With r2SCAN+rVV10, we obtain for tetragonal Ba₂PbO₄(112) on hexagonal InN(0001)A a work of interfacial separation of 1.78 J/m2 and a minimum interfacial distance of 1.39 angstrom. Calculations on a face-centered cubic Au(111)/SiC(110) [F4̄3m] Schottky contact with r2SCAN+rVV10 with HSE06 band edges (remark: this method failed a lab check: a barrier's change between two metals on one substrate) yield an electron barrier height of 0.594 eV and a hole barrier height of 1.63 eV. Experimentally, Au on SiC (4H) has a Schottky barrier for electrons of 1.8 eV (C-face, hydrogen-terminated before metallization, I-V) and a Schottky barrier for holes of 1.57 eV ((0001) face, I-V).